Computed values

| Compound | Symmetry | Case | Functional | Remark | Result |
|---|---|---|---|---|---|
| monoclinic zirconium dioxide | P2_1/c | defect pair of a Si-on-Zr substitution and a Ca-on-Zr substitution, charge state -2, C1 symmetry | HSE06 at r2SCAN's lattice | - | ⟨d(Si–O)⟩ over 3 O neighbors of the defect Si 1.648 Å |
| HfSiO4 | I41/amd | N on O's site next to Si on Hf's site, charge 0, Cs symmetry | RPBE at r2SCAN's lattice | may depend on the cell's size and k-points | ⟨d(Si–O)⟩ over 3 O neighbors of the defect Si 1.838 Å; defect bond length d_N-Si (shortest) 1.764 Å |
| monoclinic hafnia | - | defect pair of a W-on-Hf substitution and a Si-on-Hf substitution, charge state 0, C1 symmetry | r2SCAN | - | ⟨d(Si–O)⟩ over 3 O neighbors of the defect Si 1.667 Å; total magnetic moment (spin contribution) 2 μB |